We ran transition-state theory on r²SCAN+rVV10 on the reaction Si-N + HBr → Si-Br + H-N of one molecule with one Si-N bond in non-crystalline SiOCN with 11 atom % H (represented by Si40O40N18C10H14) (attack on one representative Si center with 1 O, 2 N and 1 C neighbors, breaking its 1.78 Å bond to the N that bridges 3 Si at 109° and 126° to that bond) (remark: not checked against measurements; the glass is a bond-switching model; the attacked bond doesn't fully break; no tunnelling or back reaction) and found that its log10 of the prefactor in s⁻¹ (including the zero-point term, 25 °C) is 12.9, its log10 of the rate constant in s⁻¹ (once the molecule is beside the bond, 400 °C) is -1.9, its log10 of the rate per bond in s⁻¹ (in equilibrium with the gas at 1 bar, 400 °C) is -4.9, its log10 of the prefactor in s⁻¹ (including the zero-point term, 400 °C) is 12.7, its log10 of the rate constant in s⁻¹ (once the molecule is beside the bond, 900 °C) is 4.3 and its log10 of the rate per bond in s⁻¹ (in equilibrium with the gas at 1 bar, 900 °C) is -0.4. We ran transition-state theory on r²SCAN+rVV10 on the reaction P=O + H2 → P(H)-OH of one molecule with one P=O bond in Si28B6P4O75 model of BPSG with three B and two P for every 14 Si (at one 1.46 Å bond picked as typical, with the attacked P bonded to 4 O, and the double bond's O to 1 P) (remark: not checked against measurements; the glass is a bond-switching model; no tunnelling or back reaction) and found that its log10 of the prefactor in s⁻¹ (including the zero-point term, 900 °C) is 10.6.